Simulation summary

the reaction TiCl* → Ti* + Cl* on N/Ti-terminated TiN(100) | harmonic transition-state theory on r2SCAN+rVV10//rev-vdW-DF2 (remark: the same calculation in rev-vdW-DF2 missed its lab check on barriers) | log10 of the forward rate coefficient in s⁻¹ at 200 °C: -1.0 | log10 of the forward rate coefficient in s⁻¹ at 300 °C: 1.5 | log10 of the forward rate coefficient in s⁻¹ at 400 °C: 3.2 | log10 of the reverse rate constant in s⁻¹ at 300 °C, per site at unit coverages: 13.1
step with initial state cyclo[CCHCHCHCH]* and final state CHCHCHCHC* on Ru (0001) | harmonic transition-state theory on optB88-vdW//rev-vdW-DF2 (remark: the same calculation in rev-vdW-DF2 missed its lab check on barriers) | log10 of the forward rate coefficient in s⁻¹ at 200 °C: 6.6 | log10 of the forward rate coefficient in s⁻¹ at 300 °C: 7.7 | log10 of the forward rate coefficient in s⁻¹ at 400 °C: 8.5 | base-10 logarithm of the reverse reaction rate constant in s⁻¹ at 300 °C: 0.4
H-transfer step from adsorbed CH$_3$CH$_2$CHCH$_2$ to the Mo(110) surface, CH$_3$CH$_2$CHCH$_2$* → CH$_3$CHCHCH$_2$* + H* | harmonic transition-state theory on rev-vdW-DF2 (remark: this method missed its lab check on barriers) | log10 of the forward rate coefficient in s⁻¹ at 200 °C: 11.0 | log10 of the forward rate coefficient in s⁻¹ at 300 °C: 11.5 | log10 of the forward rate coefficient in s⁻¹ at 400 °C: 11.9 | log10 of the reverse rate constant in s⁻¹ at 300 °C, per site at unit coverages: 5.5 | log10 of the reactive sticking coefficient at 300 °C: 0.0
splitting of SiCl$_3$CH$_2$CHCH$_2$* into CH$_2$CHCH$_2$* and SiCl$_3$* on the NiSi$_2$(111) surface with silicon as the outermost layer | harmonic transition-state theory on RPBE//rev-vdW-DF2 | log10 of the forward rate coefficient in s⁻¹ at 200 °C: -2.6 | log10 of the forward rate coefficient in s⁻¹ at 300 °C: 0.2 | log10 of the forward rate coefficient in s⁻¹ at 400 °C: 2.2 | log10 of the reverse rate constant in s⁻¹ at 300 °C, per site at unit coverages: -2.4 | log10 of the reactive sticking coefficient at 300 °C: -19.7
reaction Si2H6* + Br* → SiH3SiH2* + HBr* on Si-terminated ZrSi2(021) (axes c < a < b) | harmonic transition-state theory on rev-vdW-DF2 (remark: this method missed its lab check on barriers; a pose with a barely broken bond is lower; probably too high; only an estimate, as no saddle converged) | log10 of the forward rate constant in s⁻¹ at 200 °C, per site at unit coverages: 3.5 | log10 of the forward rate constant in s⁻¹ at 300 °C, per site at unit coverages: 5.3 | log10 of the forward rate constant in s⁻¹ at 400 °C, per site at unit coverages: 6.6
CH$_3$CH$_2$CH$_2$C* → CH$_3$CH$_2$CHC* + H* on the Si-terminated NbSi$_2$(10$\bar{1}$2) surface | harmonic transition-state theory on rev-vdW-DF2 (remark: this method missed its lab check on barriers) | log10 of the forward rate coefficient in s⁻¹ at 200 °C: 5.7 | log10 of the forward rate coefficient in s⁻¹ at 300 °C: 6.9 | log10 of the forward rate coefficient in s⁻¹ at 400 °C: 7.8 | log10 of the reverse rate constant in s⁻¹ at 300 °C, per site at unit coverages: 5.6
step H$_2$O* + Cl* → HCl* + OH* on Mo$_5$Si$_3$(110) with Si termination | harmonic transition-state theory on rev-vdW-DF2 (remark: this method missed its lab check on barriers) | log10 of the forward rate constant in s⁻¹ at 200 °C, per site at unit coverages: 4.9 | log10 of the forward rate constant in s⁻¹ at 300 °C, per site at unit coverages: 6.1 | log10 of the forward rate constant in s⁻¹ at 400 °C, per site at unit coverages: 6.9 | log10 of the reverse rate constant in s⁻¹ at 300 °C, per site at unit coverages: 11.9
reaction H2* + O* → OH* + H* on Mo/N-terminated β-Mo2N(001) | harmonic transition-state theory on r2SCAN+rVV10//rev-vdW-DF2 (remark: the same calculation in rev-vdW-DF2 missed its lab check on barriers) | log10 of the forward rate constant in s⁻¹ at 200 °C, per site at unit coverages: 7.0 | log10 of the forward rate constant in s⁻¹ at 300 °C, per site at unit coverages: 8.0 | log10 of the forward rate constant in s⁻¹ at 400 °C, per site at unit coverages: 8.7 | log10 of the reverse rate constant in s⁻¹ at 300 °C, per site at unit coverages: 8.1
HCO* → CO* + H* on the Si-terminated CoSi$_2$(111) surface | harmonic transition-state theory on r2SCAN+rVV10//rev-vdW-DF2 (remark: the same calculation in rev-vdW-DF2 missed its lab check on barriers) | log10 of the forward rate coefficient in s⁻¹ at 200 °C: 3.0 | log10 of the forward rate coefficient in s⁻¹ at 300 °C: 5.0 | log10 of the forward rate coefficient in s⁻¹ at 400 °C: 6.3 | log10 of the reverse rate constant in s⁻¹ at 300 °C, per site at unit coverages: -2.6
H-transfer step from adsorbed N$_2$H$_4$ to the Ir(211) surface, N$_2$H$_4$* → NH$_2$NH* + H* | harmonic transition-state theory on optB88-vdW//rev-vdW-DF2 (remark: the same calculation in rev-vdW-DF2 missed its lab check on barriers) | log10 of the forward rate coefficient in s⁻¹ at 200 °C: 7.3 | log10 of the forward rate coefficient in s⁻¹ at 300 °C: 8.3 | log10 of the forward rate coefficient in s⁻¹ at 400 °C: 9.0 | log10 of the reverse rate constant in s⁻¹ at 300 °C, per site at unit coverages: 3.6 | log10 of the reactive sticking coefficient at 300 °C: 0.0
reaction MoCp2* → Mo(cyclo[CCHCHCHCH])(Cp)* + H* on Si-terminated tetragonal MoSi2(112) | harmonic transition-state theory on rev-vdW-DF2 (remark: this method missed its lab check on barriers; the barrier may be too low, as DFT didn't follow the whole path) | log10 of the forward rate coefficient in s⁻¹ at 200 °C: -0.2 | log10 of the forward rate coefficient in s⁻¹ at 300 °C: 2.0 | log10 of the forward rate coefficient in s⁻¹ at 400 °C: 3.6 | log10 of the reverse rate constant in s⁻¹ at 300 °C, per site at unit coverages: -6.2
dissociation of adsorbed Ta(HBr)(NH$_2$)Br to adsorbed Ta(NH$_2$)Br and HBr on N-terminated ε-TaN(10$\bar{1}$1) | harmonic transition-state theory on r2SCAN+rVV10//rev-vdW-DF2 (remark: the same calculation in rev-vdW-DF2 missed its lab check on barriers) | log10 of the forward rate coefficient in s⁻¹ at 200 °C: 11.6 | log10 of the forward rate coefficient in s⁻¹ at 300 °C: 11.7 | log10 of the forward rate coefficient in s⁻¹ at 400 °C: 11.9 | log10 of the reverse rate constant in s⁻¹ at 300 °C, per site at unit coverages: 7.6
Al(CH$_3$CH(CH$_2$)CH$_3$)(acac)_ads → Al(CH$_3$CH(CH$_2$)CH$_3$)_ads + acac_ads on a CoAl(110) slab with a mixed Al/Co surface layer, acac: acetylacetonate | harmonic transition-state theory on r2SCAN+rVV10//rev-vdW-DF2 (remark: the same calculation in rev-vdW-DF2 missed its lab check on barriers; the program warned about an electronic state; the saddle has no imaginary mode on a rigid slab; DFT didn't follow the whole path; the slab's lower magnetic state isn't used) | log10 of the forward rate coefficient in s⁻¹ at 200 °C: 4.4 | log10 of the forward rate coefficient in s⁻¹ at 300 °C: 6.1 | log10 of the forward rate coefficient in s⁻¹ at 400 °C: 7.2
the reaction AlH2F* → AlHF* + H* on Al/Ir-terminated IrAl(110) | harmonic transition-state theory on optB88-vdW//rev-vdW-DF2 (remark: the same calculation in rev-vdW-DF2 missed its lab check on barriers; a bond is so stretched that an adsorbate may be little more than its pieces) | log10 of the forward rate coefficient in s⁻¹ at 200 °C: 12.7 | log10 of the forward rate coefficient in s⁻¹ at 300 °C: 12.9 | log10 of the forward rate coefficient in s⁻¹ at 400 °C: 13.0 | log10 of the reverse rate constant in s⁻¹ at 300 °C, per site at unit coverages: 9.9
the reaction cyclo[C(CHCH3)CHCHCHCH]* → cyclo[C(CHCH2)CHCHCHCH]* + H* on Rh(111) | harmonic transition-state theory on rev-vdW-DF2 (remark: this method missed its lab check on barriers) | log10 of the forward rate coefficient in s⁻¹ at 200 °C: 7.4 | log10 of the forward rate coefficient in s⁻¹ at 300 °C: 8.3 | log10 of the forward rate coefficient in s⁻¹ at 400 °C: 9.0 | log10 of the reverse rate constant in s⁻¹ at 300 °C, per site at unit coverages: 6.5 | log10 of the reactive sticking coefficient at 300 °C: 0.0
*Ni(PF$_3$) → *Ni + *PF$_3$ on NiSi(111), Ni/Si-terminated | harmonic transition-state theory on optB88-vdW//rev-vdW-DF2 (remark: the same calculation in rev-vdW-DF2 missed its lab check on barriers) | log10 of the forward rate coefficient in s⁻¹ at 200 °C: 2.4 | log10 of the forward rate coefficient in s⁻¹ at 300 °C: 4.2 | log10 of the forward rate coefficient in s⁻¹ at 400 °C: 5.4 | log10 of the reverse rate constant in s⁻¹ at 300 °C, per site at unit coverages: 11.4
the reaction Al(N(CH3)2)(acac)* → Al(N(CH3)2)* + acac* on Al-terminated θ-CuAl2(001), acac: acetylacetonate | harmonic transition-state theory on optB88-vdW//rev-vdW-DF2 (remark: the same calculation in rev-vdW-DF2 missed its lab check on barriers; DFT didn't follow the whole path) | log10 of the forward rate coefficient in s⁻¹ at 200 °C: 2.5 | log10 of the forward rate coefficient in s⁻¹ at 300 °C: 4.3 | log10 of the forward rate coefficient in s⁻¹ at 400 °C: 5.5
SiFI* → SiI* + F* on the Si-terminated TaSi$_2$(10$\bar{1}$2) surface | harmonic transition-state theory on RPBE//rev-vdW-DF2 (remark: the surface itself rearranges) | log10 of the forward rate coefficient in s⁻¹ at 200 °C: 8.8 | log10 of the forward rate coefficient in s⁻¹ at 300 °C: 9.4 | log10 of the forward rate coefficient in s⁻¹ at 400 °C: 9.8 | log10 of the reverse rate constant in s⁻¹ at 300 °C, per site at unit coverages: 5.3
the reaction Al(N(CH3)2)2Cl* → Al(N(CH3)2)2* + Cl* on Al-terminated RuAl(100) | harmonic transition-state theory on optB88-vdW//rev-vdW-DF2 (remark: the same calculation in rev-vdW-DF2 missed its lab check on barriers) | log10 of the forward rate coefficient in s⁻¹ at 200 °C: 5.9 | log10 of the forward rate coefficient in s⁻¹ at 300 °C: 7.2 | log10 of the forward rate coefficient in s⁻¹ at 400 °C: 8.1 | log10 of the reverse rate constant in s⁻¹ at 300 °C, per site at unit coverages: 10.9 | log10 of the reactive sticking coefficient at 300 °C: 0.0
the reaction SiCl3CH3* → SiCl2CH3* + Cl* on Si-terminated tetragonal WSi2(112) | harmonic transition-state theory on r2SCAN+rVV10//rev-vdW-DF2 (remark: the same calculation in rev-vdW-DF2 missed its lab check on barriers) | log10 of the forward rate coefficient in s⁻¹ at 200 °C: 4.1 | log10 of the forward rate coefficient in s⁻¹ at 300 °C: 5.6 | log10 of the forward rate coefficient in s⁻¹ at 400 °C: 6.6 | log10 of the reverse rate constant in s⁻¹ at 300 °C, per site at unit coverages: -7.1 | log10 of the reactive sticking coefficient at 300 °C: -6.9
reaction AlH(Cp)* → AlH* + (Cp)* on Al/Rh-terminated RhAl(110) | harmonic transition-state theory on rev-vdW-DF2 (remark: this method missed its lab check on barriers) | log10 of the forward rate coefficient in s⁻¹ at 200 °C: 10.5 | log10 of the forward rate coefficient in s⁻¹ at 300 °C: 11.0 | log10 of the forward rate coefficient in s⁻¹ at 400 °C: 11.4 | log10 of the reverse rate constant in s⁻¹ at 300 °C, per site at unit coverages: 10.5
SiClN(C(CH$_3$)(NCH$_3$))(CH$_3$)* → SiN(C(CH$_3$)(NCH$_3$))(CH$_3$)* + Cl* on the Si-terminated IrSi(011) surface (b < a < c) | harmonic transition-state theory on rev-vdW-DF2 (remark: this method missed its lab check on barriers; the saddle has no imaginary mode on a rigid slab) | log10 of the forward rate coefficient in s⁻¹ at 200 °C: 7.0 | log10 of the forward rate coefficient in s⁻¹ at 300 °C: 7.9 | log10 of the forward rate coefficient in s⁻¹ at 400 °C: 8.5 | log10 of the reverse rate constant in s⁻¹ at 300 °C, per site at unit coverages: 7.2
Al(N(CH$_3$)$_2$)(C$_2$H$_5$)(ad) dissociation to Al(C$_2$H$_5$)(ad) + N(CH$_3$)$_2$(ad) over Al$_3$Ta(110) (Al termination) | harmonic transition-state theory on optB88-vdW//rev-vdW-DF2 (remark: the same calculation in rev-vdW-DF2 missed its lab check on barriers) | log10 of the forward rate coefficient in s⁻¹ at 200 °C: 3.6 | log10 of the forward rate coefficient in s⁻¹ at 300 °C: 5.3 | log10 of the forward rate coefficient in s⁻¹ at 400 °C: 6.6 | log10 of the reverse rate constant in s⁻¹ at 300 °C, per site at unit coverages: 9.6
surface reaction CH$_2$NH* → CHNH* + H* on the Si-terminated MnP-type RhSi(011) surface (axes b < a < c) | harmonic transition-state theory on r2SCAN+rVV10//rev-vdW-DF2 (remark: the same calculation in rev-vdW-DF2 missed its lab check on barriers) | log10 of the forward rate coefficient in s⁻¹ at 200 °C: 7.1 | log10 of the forward rate coefficient in s⁻¹ at 300 °C: 8.2 | log10 of the forward rate coefficient in s⁻¹ at 400 °C: 8.9 | log10 of the reverse rate constant in s⁻¹ at 300 °C, per site at unit coverages: 7.6 | log10 of the reactive sticking coefficient at 300 °C: 0.0